Formula, Symmetry, Method, Result
TiVO3, R3c, "r2SCAN+U, with HSE06's ε∞", highest Γ-point phonon frequency including LO–TO splitting 677 cm^-1; greatest of the three principal refractive indices 3.12
Ti4Cu5Na10GeO20, "C2/m, No. 12", "r2SCAN+U, with HSE06's ε∞", highest Γ-point phonon frequency including LO–TO splitting 683 cm^-1; Δn(0) 4.54